Computed values

At the HSE06 level, a substitutional Ga impurity at the Al site (Ga_Al) in sapphire (aluminium oxide) (charge +1, spin 1/2, about C1 symmetry, nucleus: Al with 6 O at 1.84 to 1.96 Å, 1.93 Å from the atom with the most spin) shows a ²⁷Al CQ of 3.19 MHz, a quadrupole asymmetry parameter of 0.88, a Voronoi spin population of the atom of -0.004 electrons, an atomic s spin population ρs (PAW sphere) of -0.002 electrons, a p-orbital spin population in the atom's PAW sphere of -0.003 electrons and a Nd↑ − Nd↓ in the atom's PAW sphere of -0.001 electrons.